Relaxed structures from a DFT study of interstitial Li at the threading screw (c-type) dislocation in AlN (P63mc)

They can include metastable forms and reference structures, such as a clean host or a free molecule. Learned potentials proposed many of the starting structures, and made any amorphous part.

The defect in the dipole's cell (Al336LiN336, charge +1), relaxed in r2SCAN:
673
Lattice="17.0646 -18.8737 2.4891 20.2065 18.8737 -2.4891 0 0 9.9566" pbc="T T T"
N 26.642 11.684 -1.43
N 17.375 11.675 -1.338
N 15.848 14.329 -1.345
N 20.455 11.698 -1.217
N 23.548 11.701 -1.247
N 18.907 14.411 -1.127
N 22.005 14.408 -1.072
Al 14.227 9.887 -1.013
Al 26.667 9.882 -0.884
Al 15.796 7.222 -0.815
Al 17.35 9.883 -0.766
Al 15.801 12.537 -0.833
N 20.449 17.115 -0.838
Al 25.096 7.21 -0.742
Al 20.448 9.892 -0.657
Al 23.553 9.897 -0.695
Al 25.118 12.581 -0.69
Al 18.893 7.193 -0.638
Al 21.997 7.196 -0.612
Al 18.899 12.588 -0.639
Al 22.006 12.59 -0.589
Al 17.343 15.281 -0.553
Al 17.338 4.506 -0.541
Al 23.552 4.502 -0.49
Al 20.439 4.503 -0.443
Al 20.456 15.283 -0.421
Al 18.887 1.812 -0.205
Al 21.978 1.814 -0.174
N 4.921 4.513 -0.123
Al 17.309 -0.879 0.115
Al 20.421 -0.879 0.119
Al 1.815 0.887 0.053
Al 4.906 0.885 0.068
Al 32.831 0.88 0.118
Al 35.983 0.88 0.08
N 7.984 4.621 0.09
Al 14.117 -0.923 0.207
Al 23.513 -0.879 0.185
Al 7.944 0.929 0.237
N 9.335 2.08 0.166
N 32.813 4.473 0.154
N 27.964 -2.06 0.341
Al 26.543 -0.876 0.411
N 9.598 7.213 0.409
Al 15.768 -3.579 0.502
Al 6.459 3.598 0.468
N 11.068 -4.503 0.593
Al 25.061 -3.591 0.599
N 11.159 4.509 0.59
N 11.153 9.897 0.563
N 29.76 -4.476 0.723
Al 11.062 1.497 0.671
N 29.704 4.443 0.667
Al 12.666 -3.531 0.823
Al 31.302 3.502 0.837
Al 7.98 6.351 0.809
N 12.707 7.208 0.769
Al 26.593 -6.345 0.936
Al 29.669 -1.601 0.892
Al 9.449 3.774 0.878
N 28.187 7.174 0.865
N 14.255 9.899 0.888
N 7.978 -4.487 1.042
N 12.87 1.963 1.042
N 26.633 9.872 1.016
Al 28.04 -3.764 1.054
N 31.482 -1.952 1.071
N 26.621 4.467 1.149
N 14.277 4.555 1.106
N 15.812 7.212 1.085
N 17.358 9.899 1.133
N 15.807 12.594 1.063
Al 11.131 -6.286 1.169
N 9.563 -1.737 1.209
Al 11.116 6.304 1.174
Al 29.776 6.256 1.248
N 25.075 7.187 1.154
N 20.445 9.899 1.244
N 23.537 9.898 1.205
N 25.091 12.595 1.213
Al 9.572 -8.991 1.305
Al 29.734 -6.304 1.298
N 4.901 -4.473 1.328
N 18.894 7.185 1.262
N 21.985 7.188 1.29
Al 12.67 8.996 1.331
N 18.902 12.611 1.261
N 21.996 12.606 1.31
N 17.351 15.319 1.341
N 17.338 4.475 1.359
N 23.526 4.481 1.412
Al 8.016 -6.3 1.538
Al 9.566 -3.619 1.499
N 6.432 -1.773 1.51
N 28.089 1.682 1.546
N 20.432 4.476 1.459
Al 28.221 8.972 1.451
Al 14.225 11.681 1.482
N 20.452 15.309 1.477
Al 31.348 -3.694 1.62
N 3.351 -1.766 1.642
N 34.396 -1.732 1.567
N 15.762 1.748 1.594
Al 28.192 3.58 1.643
Al 12.7 3.68 1.564
Al 14.232 6.343 1.585
Al 26.655 6.293 1.637
Al 15.786 9.003 1.627
N 18.868 1.77 1.696
N 21.962 1.774 1.728
N 25.015 1.775 1.661
Al 25.101 8.985 1.714
Al 26.653 11.649 1.652
Al 17.345 11.683 1.741
Al 15.788 14.369 1.725
Al 17.329 6.296 1.824
Al 18.892 8.988 1.802
Al 21.997 8.993 1.835
Al 23.554 11.686 1.83
Al 6.471 -3.608 1.899
Al 15.766 3.606 1.928
Al 20.437 6.296 1.927
Al 23.543 6.3 1.876
Al 20.447 11.689 1.86
Al 18.892 14.385 1.949
N 17.302 -0.93 2.01
N 20.427 -0.921 2.021
N 1.803 0.929 1.952
N 4.906 0.933 1.972
N 35.951 0.939 1.971
Al 25.084 3.615 2
Al 22.005 14.381 2.004
Al 3.361 -3.597 2.053
N 14.094 -0.977 2.127
N 23.538 -0.924 2.093
N 7.947 0.941 2.101
N 32.717 1.015 2.054
Al 18.874 3.603 2.097
Al 21.981 3.607 2.124
Al 7.89 -0.887 2.207
Al 32.799 -0.903 2.177
Al 10.68 -0.727 2.191
Al 14.129 0.945 2.198
Al 20.451 17.072 2.238
N 18.876 -14.369 2.302
N 18.873 -3.608 2.282
N 21.989 -3.605 2.323
Al 1.805 -0.904 2.341
Al 4.899 -0.909 2.313
N 26.615 -0.933 2.304
Al 35.962 -0.9 2.324
N 15.75 -14.37 2.374
N 15.753 -3.618 2.398
Al 29.163 0.602 2.448
Al 17.307 0.91 2.356
Al 20.413 0.914 2.408
Al 23.495 0.92 2.432
Al 26.483 0.915 2.375
N 10.971 0.991 2.427
N 6.476 3.625 2.373
N 17.319 -11.684 2.492
N 20.432 -11.672 2.474
N 18.877 -8.984 2.518
N 17.32 -6.297 2.497
N 20.433 -6.289 2.459
N 25.102 -3.61 2.506
N 23.527 -11.639 2.606
N 15.767 -9.002 2.621
N 21.985 -8.97 2.564
N 23.547 -6.291 2.574
Al 3.362 1.787 2.646
N 14.199 -11.684 2.663
N 14.208 -6.341 2.687
N 12.639 -3.684 2.728
Al 15.74 -1.768 2.74
Al 18.867 -1.779 2.692
Al 21.976 -1.777 2.734
N 29.665 -1.088 2.674
Al 34.402 1.793 2.696
N 9.554 3.698 2.737
N 8.026 6.331 2.708
Al 17.327 -15.287 2.832
Al 20.429 -15.29 2.831
N 25.102 -8.985 2.755
N 26.648 -6.309 2.838
Al 6.44 1.788 2.758
N 31.287 3.666 2.751
N 12.641 -8.997 2.869
Al 20.426 -4.474 2.942
N 28.171 -3.665 2.941
Al 25.069 -1.777 2.895
Al 14.223 -15.29 2.978
Al 18.882 -12.591 3.012
N 11.073 -11.692 2.97
Al 17.327 -4.477 2.979
Al 9.494 1.85 3.035
Al 4.914 4.49 2.952
Al 15.78 -12.591 3.103
Al 21.974 -12.583 3.072
Al 17.336 -9.894 3.133
Al 20.429 -9.882 3.108
Al 18.882 -7.18 3.079
Al 21.974 -7.172 3.121
N 11.083 -6.306 3.07
Al 23.524 -4.477 3.053
N 11.157 6.282 3.074
Al 23.514 -9.866 3.234
N 9.532 -8.997 3.203
Al 15.791 -7.204 3.19
N 29.774 -6.282 3.195
Al 14.243 -4.54 3.177
Al 7.979 4.525 3.222
Al 32.899 4.543 3.189
N 29.735 6.304 3.151
N 12.705 8.978 3.231
Al 12.667 -12.592 3.338
Al 14.23 -9.891 3.305
Al 25.065 -7.194 3.314
Al 12.729 -1.962 3.318
Al 28.125 -1.851 3.288
N 7.956 -6.333 3.439
Al 26.579 -4.52 3.372
N 9.425 -3.727 3.368
Al 31.362 1.965 3.362
N 28.19 8.988 3.353
N 14.26 11.676 3.381
Al 26.63 -9.877 3.491
Al 12.679 -7.204 3.467
N 31.316 -3.562 3.508
N 12.668 3.522 3.462
N 28.066 3.74 3.508
N 14.246 6.275 3.479
N 26.599 6.34 3.535
Al 9.564 7.195 3.48
N 15.805 8.979 3.525
Al 11.121 -9.902 3.603
Al 28.18 -7.191 3.617
N 25.075 9.001 3.613
Al 11.119 9.886 3.644
N 17.368 11.677 3.638
N 26.634 11.67 3.553
N 15.839 14.365 3.611
Al 11.101 -4.516 3.658
Al 11.073 4.497 3.688
Al 29.735 4.536 3.732
N 17.344 6.27 3.723
N 18.903 8.977 3.701
N 21.993 8.987 3.736
N 23.546 11.703 3.731
Al 9.566 -7.213 3.824
Al 29.716 -4.514 3.801
N 6.429 -3.576 3.809
N 10.967 -1.378 3.793
N 15.783 3.563 3.818
N 20.439 6.275 3.826
N 23.527 6.282 3.777
N 20.455 11.694 3.761
N 29.642 1.369 3.926
N 25.061 3.579 3.907
Al 12.66 7.19 3.859
Al 28.21 7.206 3.939
N 18.913 14.398 3.851
N 22.01 14.407 3.906
N 3.341 -3.57 3.952
N 18.881 3.574 3.995
N 21.976 3.576 4.023
Al 14.224 9.879 3.968
N 7.909 -0.868 4.055
N 32.8 -0.827 4.089
N 14.122 0.865 4.113
Al 26.659 9.878 4.098
Al 15.794 12.557 4.13
N 20.47 17.105 4.138
Al 7.968 -4.596 4.157
Al 9.29 -2.057 4.194
Al 31.185 -1.801 4.22
N 1.798 -0.875 4.24
N 4.885 -0.874 4.213
N 35.958 -0.868 4.218
N 17.307 0.877 4.249
N 26.547 0.882 4.242
Al 14.194 4.486 4.16
Al 15.773 7.19 4.163
Al 25.081 7.227 4.236
Al 17.34 9.878 4.21
N 20.424 0.882 4.306
N 23.517 0.884 4.332
Al 12.453 1.764 4.271
Al 27.93 2.073 4.335
Al 26.587 4.611 4.251
Al 18.881 7.188 4.338
Al 20.444 9.889 4.321
Al 23.548 9.902 4.283
Al 18.899 12.579 4.339
Al 25.118 12.584 4.289
Al 4.903 -4.502 4.406
Al 17.309 4.494 4.434
Al 21.988 7.198 4.368
Al 22.006 12.589 4.389
Al 17.353 15.261 4.425
N 3.396 1.815 4.545
Al 20.426 4.501 4.535
Al 23.531 4.509 4.491
Al 6.437 -1.808 4.646
N 15.809 -1.823 4.636
N 18.901 -1.807 4.591
N 22.024 -1.802 4.636
Al 34.375 -1.799 4.612
Al 15.703 1.802 4.613
N 34.495 1.85 4.58
Al 20.462 15.277 4.556
N 17.318 -15.252 4.731
N 20.432 -15.257 4.731
Al 3.352 -1.806 4.726
N 6.529 1.812 4.659
N 20.452 -4.49 4.843
N 25.187 -1.792 4.802
Al 18.856 1.809 4.766
Al 21.967 1.816 4.81
Al 25.054 1.83 4.783
N 14.201 -15.237 4.868
N 18.883 -12.571 4.912
N 17.338 -4.503 4.878
N 9.711 1.858 4.892
N 4.949 4.505 4.854
N 15.768 -12.566 5.002
N 21.991 -12.564 4.973
N 17.335 -9.89 5.032
N 20.442 -9.876 5.008
N 18.891 -7.188 4.979
N 22.003 -7.176 5.022
N 23.579 -4.484 4.957
Al 1.841 0.889 5.029
Al 36.031 0.896 5.034
Al 17.325 -17.081 5.131
N 23.547 -9.866 5.133
N 15.793 -7.223 5.088
N 14.27 -4.613 5.073
Al 17.349 -0.881 5.083
Al 20.447 -0.879 5.098
Al 4.948 0.882 5.057
N 8.064 4.519 5.112
N 32.946 4.662 5.081
N 12.653 -12.534 5.224
N 14.214 -9.873 5.203
N 25.114 -7.188 5.211
N 12.914 -2.074 5.152
N 28.453 -1.736 5.24
Al 14.306 -0.926 5.232
Al 23.565 -0.868 5.171
Al 8.139 0.922 5.166
Al 33.028 0.934 5.176
N 31.644 2.144 5.21
N 26.69 -4.489 5.261
Al 18.883 -14.388 5.38
N 26.666 -9.882 5.389
N 12.651 -7.205 5.369
Al 18.892 -3.574 5.361
Al 21.995 -3.571 5.401
Al 26.72 -0.82 5.36
N 9.612 7.201 5.378
Al 15.784 -14.384 5.457
N 11.092 -9.887 5.504
N 28.228 -7.196 5.515
Al 20.437 -6.27 5.538
Al 15.794 -3.594 5.463
Al 6.485 3.581 5.463
N 11.155 9.89 5.543
Al 17.34 -11.689 5.57
Al 20.432 -11.682 5.553
Al 18.888 -8.98 5.595
Al 21.98 -8.969 5.645
Al 17.343 -6.282 5.571
N 11.089 -4.503 5.558
Al 25.098 -3.559 5.603
Al 11.183 -1.502 5.647
N 11.181 4.504 5.582
N 29.741 4.524 5.618
Al 14.239 -11.669 5.731
Al 23.517 -11.666 5.693
Al 15.8 -8.999 5.699
N 9.538 -7.201 5.724
Al 23.538 -6.269 5.655
N 29.795 -4.514 5.691
Al 29.894 1.62 5.693
Al 25.081 -8.982 5.833
Al 14.27 -6.347 5.779
Al 9.584 3.527 5.801
Al 8.021 6.295 5.779
N 12.704 7.194 5.755
N 28.181 7.208 5.843
Al 12.68 -8.993 5.946
Al 26.637 -6.29 5.911
Al 12.8 -3.772 5.857
Al 31.469 3.874 5.852
N 14.256 9.886 5.866
Al 28.209 -3.562 5.971
N 9.374 -1.961 6.007
N 14.265 4.486 6.042
N 26.639 9.902 5.998
N 15.83 12.556 6.029
Al 11.124 -11.676 6.05
Al 11.129 -6.303 6.133
N 7.966 -4.552 6.062
N 26.574 4.564 6.134
N 15.806 7.19 6.058
N 25.065 7.22 6.134
N 17.362 9.881 6.108
N 31.335 -1.821 6.171
N 12.682 1.735 6.208
N 28.106 1.95 6.171
Al 11.114 6.284 6.164
Al 29.775 6.317 6.24
N 18.896 7.18 6.238
N 20.448 9.897 6.222
N 23.536 9.911 6.183
N 18.91 12.602 6.241
N 25.101 12.61 6.189
Al 9.572 -8.992 6.279
Al 29.734 -6.302 6.286
N 4.901 -4.468 6.306
N 17.34 4.477 6.337
N 21.987 7.189 6.268
Al 12.671 8.985 6.309
N 22.001 12.609 6.289
N 17.367 15.303 6.334
N 20.439 4.475 6.436
N 23.533 4.475 6.392
Al 28.224 9 6.434
Al 8.01 -6.341 6.54
Al 9.544 -3.681 6.527
Al 31.316 -3.662 6.543
N 34.437 -1.783 6.509
N 6.481 -1.745 6.542
N 15.815 1.776 6.517
Al 12.679 3.616 6.495
Al 14.227 6.298 6.538
Al 14.234 11.667 6.452
N 20.464 15.307 6.455
N 3.371 -1.765 6.627
Al 29.798 -0.992 6.633
Al 28.151 3.712 6.626
Al 26.64 6.35 6.641
Al 15.785 8.987 6.6
Al 26.675 11.689 6.631
N 18.893 1.773 6.667
N 22.001 1.772 6.708
N 25.133 1.756 6.68
Al 25.102 9.012 6.697
Al 17.357 11.66 6.718
Al 15.829 14.302 6.709
Al 17.331 6.295 6.802
Al 18.896 8.982 6.779
Al 22.001 8.995 6.813
Al 20.455 11.687 6.839
Al 23.563 11.697 6.809
Al 6.477 -3.603 6.878
N 1.849 0.927 6.929
N 36.055 0.931 6.936
Al 15.773 3.61 6.905
Al 20.441 6.294 6.904
Al 23.547 6.302 6.853
Al 18.909 14.377 6.929
N 17.358 -17.049 7.025
Al 3.366 -3.596 7.035
N 17.348 -0.928 6.988
N 20.457 -0.92 6.998
N 4.957 0.934 6.951
N 33.125 0.895 7.016
Al 25.104 3.621 6.996
Al 22.018 14.384 6.983
N 14.3 -0.942 7.098
N 23.585 -0.922 7.065
N 8.161 0.979 7.086
Al 18.882 3.604 7.071
Al 21.991 3.606 7.106
Al 8.114 -0.945 7.154
Al 32.924 -0.92 7.151
Al 11.58 0.707 7.187
N 30.249 0.725 7.189
Al 14.363 0.885 7.21
Al 20.472 17.072 7.215
N 18.896 -14.367 7.281
N 18.891 -3.606 7.261
N 22.006 -3.603 7.299
Al 1.824 -0.906 7.319
Al 4.937 -0.907 7.296
N 26.796 -0.949 7.254
Al 35.99 -0.907 7.287
Al 17.349 0.913 7.33
N 15.788 -14.353 7.357
N 20.443 -6.289 7.437
N 15.777 -3.619 7.369
N 11.267 -1.009 7.416
Al 20.442 0.915 7.384
Al 23.559 0.923 7.409
Al 26.752 0.998 7.42
N 6.5 3.621 7.358
N 17.337 -11.674 7.47
N 20.446 -11.675 7.454
N 18.888 -8.983 7.496
N 21.996 -8.977 7.543
N 17.333 -6.296 7.472
N 25.124 -3.594 7.494
N 23.553 -11.669 7.589
N 14.238 -11.625 7.632
N 15.783 -8.983 7.599
N 23.557 -6.287 7.553
Al 3.398 1.786 7.622
N 25.108 -8.991 7.73
N 14.226 -6.324 7.68
N 12.695 -3.699 7.717
Al 18.896 -1.777 7.673
Al 22.003 -1.773 7.71
Al 6.517 1.77 7.694
Al 34.568 1.788 7.719
Al 31.67 1.871 7.665
N 9.613 3.683 7.706
N 31.36 3.691 7.705
N 8.039 6.341 7.67
Al 17.35 -15.284 7.813
Al 20.449 -15.291 7.808
N 12.648 -8.979 7.848
N 26.662 -6.32 7.801
Al 15.812 -1.784 7.761
Al 14.253 -15.257 7.938
Al 20.439 -4.473 7.921
N 28.234 -3.647 7.863
Al 25.126 -1.742 7.854
Al 4.927 4.483 7.934
Al 18.893 -12.589 7.991
N 11.091 -11.659 7.957
N 11.088 -6.278 8.035
Al 17.343 -4.48 7.954
Al 23.538 -4.47 8.036
Al 12.755 -1.855 8.026
Al 15.796 -12.573 8.075
Al 21.988 -12.591 8.053
Al 17.345 -9.887 8.112
Al 20.437 -9.884 8.086
Al 18.89 -7.18 8.057
Al 21.983 -7.175 8.099
N 11.161 6.304 8.065
N 29.749 6.282 8.137
Al 23.527 -9.884 8.21
N 9.536 -8.97 8.181
Al 15.805 -7.193 8.177
N 29.774 -6.295 8.189
Al 14.272 -4.522 8.204
Al 8.009 4.539 8.151
Al 32.927 4.528 8.22
N 12.708 8.99 8.208
Al 12.728 -12.493 8.329
Al 14.248 -9.857 8.286
Al 25.073 -7.198 8.284
Al 26.613 -4.529 8.294
Al 9.527 1.959 8.291
N 28.193 8.98 8.333
Al 12.683 -7.187 8.44
N 7.995 -6.271 8.436
N 31.393 -3.686 8.432
N 9.576 -3.525 8.424
N 12.821 3.724 8.364
N 14.286 6.331 8.439
N 14.261 11.683 8.352
Al 26.632 -9.889 8.467
Al 28.061 -1.93 8.465
N 28.144 3.665 8.454
N 26.615 6.314 8.533
Al 9.566 7.198 8.463
N 15.816 8.999 8.501
Al 11.125 -9.873 8.585
Al 28.18 -7.199 8.6
Al 11.146 4.514 8.648
N 25.083 8.996 8.594
Al 11.119 9.883 8.622
Al 11.172 -4.498 8.656
Al 29.755 4.478 8.715
N 17.356 6.281 8.704
N 18.91 8.979 8.68
N 21.996 8.987 8.713
Al 9.583 -7.187 8.815
Al 29.747 -4.518 8.768
N 6.46 -3.56 8.769
N 29.829 -1.216 8.807
N 11.285 1.367 8.78
N 15.814 3.577 8.815
N 20.447 6.277 8.804
N 23.535 6.277 8.752
Al 12.677 7.206 8.825
N 3.358 -3.568 8.933
Al 29.973 0.602 8.95
N 25.081 3.565 8.889
Al 28.224 7.188 8.923
N 32.931 -0.867 9.026
N 18.899 3.576 8.971
N 21.988 3.576 9.004
Al 8.048 -4.486 9.117
N 8.122 -0.863 9.068
N 14.342 0.866 9.056
Al 31.523 -2.006 9.197
Al 9.79 -1.764 9.223
N 1.819 -0.875 9.218
N 4.939 -0.873 9.189
N 35.988 -0.871 9.19
N 17.36 0.878 9.229
Al 12.959 2.055 9.187
Al 26.67 4.532 9.204
Al 14.275 4.594 9.159
N 26.582 0.76 9.284
N 20.436 0.881 9.281
N 23.514 0.871 9.3
Al 4.932 -4.489 9.382
N 3.361 1.816 9.52
Al 6.541 -1.8 9.563
N 18.868 -1.806 9.574
N 21.982 -1.81 9.609
Al 34.436 -1.804 9.618
N 6.447 1.829 9.589
N 34.396 1.809 9.619
Li 27.785 2.118 9.644
N 17.339 -15.254 9.714
N 20.449 -15.257 9.708
Al 3.385 -1.802 9.697
N 15.73 -1.808 9.662
N 25.074 -1.834 9.749
N 31.222 1.73 9.65
Al 15.808 1.809 9.655
Al 25.089 1.786 9.713
N 14.229 -15.252 9.846
N 20.431 -4.493 9.821
N 18.886 -12.569 9.891
N 17.311 -4.495 9.857
N 23.541 -4.506 9.934
N 12.549 -1.858 9.883
N 15.773 -12.561 9.976
N 21.995 -12.571 9.953
N 17.327 -9.88 10.012
N 20.437 -9.878 9.987
N 18.878 -7.185 9.958
N 21.988 -7.184 9.998
Al 17.379 -17.084 10.113
N 23.539 -9.876 10.107
N 15.767 -7.194 10.074
N 14.191 -4.516 10.095
N 12.673 -12.545 10.23
N 14.212 -9.869 10.186
N 25.086 -7.222 10.183
N 26.603 -4.603 10.19
N 12.637 -7.196 10.339
Al 18.872 -3.574 10.339
Al 15.799 -14.377 10.428
Al 18.897 -14.386 10.358
N 26.664 -9.883 10.368
Al 21.973 -3.575 10.378
Al 17.341 -11.684 10.548
Al 20.435 -11.683 10.531
N 11.092 -9.887 10.483
N 28.216 -7.198 10.502
Al 20.427 -6.272 10.515
Al 18.883 -8.978 10.574
Al 21.975 -8.974 10.62
Al 17.33 -6.275 10.554
Al 23.522 -6.284 10.628
Al 14.25 -11.666 10.723
Al 23.521 -11.671 10.663
Al 15.79 -8.981 10.681
N 9.54 -7.195 10.712
Al 25.069 -9 10.811
Al 14.228 -6.294 10.752
Al 12.677 -8.984 10.926
Al 11.126 -11.681 11.03
N 17.316 -17.059 12.015
